Calculated properties

Y2Pt2Ge (space group C2/c) was studied in DFT-r2SCAN, where its volume equals 20.3 Å³ per atom.
Zr2FeIr9 (space group P4/mmm) was studied in DFT-r2SCAN, where its volume equals 14.9 Å³ per atom.